DFT results

* amorphous Ga2O3, Ga atom (neighbours O at 1.86, 1.90, 1.92, 1.97 and 1.99 Å; nearest metal Ga at 2.95 Å; 3.68 Å from the defect) at an O vacancy holding one H (charge 0; as H on metal; the missing O was bonded to 3 Ga; nearest metals Ga at 1.9 Å, Ga at 2.2 Å, Ga at 2.3 Å, Ga at 3.0 Å and Ga at 3.5 Å): LAK on r2SCAN geometries (remark: a learned potential made the glass; this form is never the stable one in HSE06) net s spin on the atom (in its PAW sphere) 0.002 electrons, net p spin on the atom (in its PAW sphere) 0.002 electrons, net d spin on the atom (in its PAW sphere) 0.001 electrons
* amorphous In-Ga-Zn oxide (In:Ga:Zn = 2:1:1), Ga atom (neighbours O at 1.84, 1.92, 1.92 and 2.13 Å; H at 1.70 Å; nearest metal Zn at 3.08 Å; 1.69 Å from the defect) at an O vacancy holding one H (charge 0; as H on metal; the missing O was bonded to 1 In, 1 Ga and 1 Zn; nearest metals Ga at 1.7 Å, Zn at 1.9 Å, In at 2.5 Å, In at 3.7 Å and In at 3.9 Å): DFT (r2SCAN) (remark: a learned potential made the glass; it may ionize in a larger cell; this form is never the stable one in HSE06) net s spin on the atom (in its PAW sphere) 0.013 electrons, net p spin on the atom (in its PAW sphere) 0.018 electrons, net d spin on the atom (in its PAW sphere) 0.004 electrons
* indium gallium oxide (amorphous, 1 In per 5 Ga), In atom (neighbours O at 2.11, 2.14, 2.16 and 2.19 Å; H at 2.33 Å; nearest metal Ga at 2.85 Å; 2.17 Å from the defect) with the most spin in its sphere at an O vacancy with one H 2.8 Å away (charge 0; as H on metal; the missing O was bonded to 1 In and 2 Ga; the metals nearest to the vacant site are Ga at 2.1 Å, In at 2.2 Å, Ga at 2.6 Å, In at 2.8 Å and Ga at 3.2 Å): LAK on r2SCAN geometries (remark: a learned potential made the glass; this form is never the stable one in HSE06) net s spin on the atom (in its PAW sphere) 0.151 electrons, net p spin on the atom (in its PAW sphere) 0.074 electrons, net d spin on the atom (in its PAW sphere) 0.006 electrons
* amorphous Ga-Zn oxide (Ga:Zn = 5:1), O atom (neighbours Ga at 1.81 Å (which has 3 O), Ga at 1.96 Å (4 O), Zn at 2.11 Å (6 O); 2.78 Å from the defect) at an O vacancy (charge +1; the missing O was bonded to 3 Ga; nearest metals Ga at 1.5 Å, Ga at 1.7 Å, Ga at 3.0 Å, Ga at 3.2 Å and Ga at 3.6 Å): HSE06 on r2SCAN geometries (remark: a learned potential made the glass; this form is never the stable one in HSE06) net s spin on the atom (in its PAW sphere) 0.005 electrons, net p spin on the atom (in its PAW sphere) 0.055 electrons
* amorphous InGaZnO$_4$ cooled from the melt at 3 K/ps, In atom (neighbours O at 2.09, 2.11, 2.13, 2.18 and 2.23 Å; nearest metal Zn at 2.97 Å; 2.16 Å from the defect) at an O vacancy with one H 2.5 Å away (charge 0; as H on metal; the missing O was bonded to 3 In; the metals nearest to the vacant site are In at 2.1 Å, In at 2.1 Å, In at 2.2 Å, Zn at 2.9 Å and Ga at 3.5 Å): HSE06 on r2SCAN geometries (remark: a learned potential made the glass; it may ionize in a larger cell; this form is never the stable one in HSE06) net s spin on the atom (in its PAW sphere) 0.032 electrons, net p spin on the atom (in its PAW sphere) 0.027 electrons, net d spin on the atom (in its PAW sphere) 0.007 electrons
* amorphous Ga-Zn oxide (Ga:Zn = 1:5), Ga atom (neighbours O at 1.82, 1.83 and 1.85 Å; nearest metal Zn at 2.68 Å; 2.71 Å from the defect) at an O vacancy holding one H (charge 0; as H on metal; the missing O was bonded to 1 Ga and 2 Zn; nearest metals Zn at 1.8 Å, Zn at 2.1 Å, Zn at 2.7 Å, Ga at 2.7 Å and Zn at 2.8 Å): DFT (r2SCAN) (remark: a learned potential made the glass; this form is never the stable one in HSE06) net s spin on the atom (in its PAW sphere) 0.042 electrons, net p spin on the atom (in its PAW sphere) 0.063 electrons, net d spin on the atom (in its PAW sphere) 0.023 electrons
* amorphous In-Ga oxide (In:Ga = 1:2), Ga atom (neighbours O at 1.86, 1.89 and 1.92 Å; nearest metal Ga at 3.03 Å; 1.66 Å from the defect) with the most spin in its sphere at an O vacancy with one H 3.7 Å away (charge 0; as H on metal; the missing O was bonded to 3 Ga; the metals nearest to the vacant site are Ga at 1.7 Å, In at 2.2 Å, In at 2.3 Å, In at 3.0 Å and Ga at 3.4 Å): HSE06 on r2SCAN geometries (remark: a learned potential made the glass; this form is never the stable one in HSE06) net s spin on the atom (in its PAW sphere) 0.103 electrons, net p spin on the atom (in its PAW sphere) 0.098 electrons, net d spin on the atom (in its PAW sphere) 0.009 electrons
* amorphous InGaZnO_x (In/Ga/Zn molar ratio 1/1/4), H atom (neighbours Ga at 1.68 Å (which has 3 O), Zn at 1.75 Å (3 O); nearest O at 2.78 and 2.83 Å) at an O vacancy holding one H (charge 0; as H on metal; the missing O was bonded to 1 Ga and 2 Zn; nearest metals Ga at 1.9 Å, Zn at 2.0 Å, Zn at 2.3 Å, In at 2.8 Å and Zn at 3.5 Å): HSE06 on r2SCAN geometries (remark: a learned potential made the glass; it may ionize in a larger cell; this form is never the stable one in HSE06) net s spin on the atom (in its PAW sphere) 0.012 electrons